First-principles data

A substitutional In impurity at the B site in RbBC4N4 (space group I41/a) (1 in every 4 substituted) was studied in r2SCAN, where its substitution energy equals 1.91 eV.
Within LDA, Al3BNP3(010) surface (space group Cm) (8.7-Å-thick slab) (remark: doubtful: it includes the strain energy of another functional's geometry) is found to have a surface energy of 0.70 J/m2.
A neutral Pt antisite on the Se site (site 1 of 4) in Pt3SnSe8 (space group P-3m1) (36-atom simulation cell) was studied in optB88-vdW, where its density of states within about 0.4 eV of the Fermi level equals 0.136 states/eV per atom.
AuAg3Mg6Ba (space group P-6m2) was studied in PBEsol, where its density of states within about 0.4 eV of the Fermi level equals 0.529 states/eV per atom and its energy of mixing from BaMg6Ag4 and BaMg6Au4 in the P-6m2 structure equals -14.67 meV/atom.
Within PET-OMAD-S (machine-learned potential), Sn2Pb3S2Te3 (space group Cm) (remark: without LO-TO splitting) is found to have a highest zone-center phonon of 212 cm-1.
Within TASK, Bi2NdLi3 (space group P-3m1) is found to have a density of states within about 0.2 eV of the Fermi level of 1.006 states/eV per atom, a spin polarisation near the Fermi level of 83.73 % and a largest spin moment on one atom of 3.243 μB.
Ta2WMoSe8 (space group P-6m2) was studied in r2SCAN+rVV10, where its lattice constant a equals 3.378 Å and its lattice constant c equals 26.05 Å.
HgSiO3 (space group R-3c) was studied in MACE-MPA-0 (machine-learned potential), where its formation energy equals -1.51 eV/atom.
A substitutional Sb impurity at the Ti site in MoTiSSe3 (space group P-6m2) (1 in every 6 substituted) was studied in rev-vdW-DF2, where its density of states within about 0.4 eV of the Fermi level equals 0.322 states/eV per atom.
MgCd3Se2Te2 (space group Cm) was studied in PET-OMat-S (machine-learned potential), where its shear modulus (Hill average) equals 14.43 GPa, its Young's modulus (Hill average) equals 38.53 GPa, its highest zone-centre vibration of the computed cell equals 264.5 cm⁻¹, its Poisson's ratio (Hill average) equals 0.335, its longitudinal speed of sound in a polycrystal equals 3.416 km/s and its transverse speed of sound in a polycrystal equals 1.700 km/s.
Within SOGGA, a substitutional Br impurity at the Cl site (5-fold site) in CuFrCl3 (space group C2/c) (1 in every 18 substituted) is found to have a net spin moment of the cell of 5.999 μB and a largest spin moment on one atom of 0.503 μB.
Within HSE03, the (100) surface of Sc5GeTe4 (space group I4/m) (13.7 Å film) is found to have a density of states within about 0.2 eV of the Fermi level of 0.574 states/eV per atom.
A neutral Rh vacancy (next to 3 Ga, 4 La and 3 Rh) in Ga2Rh4La3 (space group C2/m) (supercell size: 27 atoms, reference: pure elements) was studied in r2SCAN, where its formation energy equals 1.27 eV.
A substitutional Sn impurity at the In site (12-fold site) in In5IrCe (space group P4/mmm) (1 in every 20 substituted) was studied in rMS-RPBEl (remark: doubtful: it includes the strain energy of another functional's geometry), where its substitution energy equals -0.16 eV.
Ag2CaTeSe4 (space group Imma) was studied in r2SCAN+rVV10, where its density of states within about 0.4 eV of the Fermi level equals 0.368 states/eV per atom.
A neutral Ga antisite on the Sb site (site 2 of 7) in Al6GaSb7 (space group R3m) (42-atom simulation cell) was studied in r2SCAN (remark: doubtful), where its calculated widest gap near the Fermi level equals 0.443 eV.